Task: estimate the r2SCAN result for a Zn atom occupying a Ga lattice site next to H in an interstitial position (Zn_Ga–H_i) in β-gallia.
Answer: (0/+) CTL above the VBM 0.03 eV